Calculated properties

orthorhombic K2AgVS4 (Fddd, No. 70) | revPBE | reciprocal of the direction-averaged inverse hole effective mass: 1.476 m0
orthorhombic ordered Ge0.5Si0.5O2 (Pmn21, No. 31) | DFT (PBEsol) | electron effective mass: 0.37 m0